Calculated properties

Formula; Space group; Method; Result
YbGa3; Pm-3m, No. 221; phonons alone in r2SCAN, at 300 K; mean free path of electrons at 300 K in r2SCAN 11.3 nm
Mo3Mn; Pm-3n, No. 223; r2SCAN meta-GGA; volume 15.0 Å³/atom